Simulation summary

| formula | symmetry | case | theory | density of states within about 0.4 eV of the Fermi level [states/eV per atom] |
|---|---|---|---|---|
| ordered TiSi0.5Ge0.5 | P-6m2 | - | DFT-PBEsol | 0.581 |
| Co2HfSi2 | I4/mmm | Fe substituting for Co, 25% Fe | SCAN | 0.450 |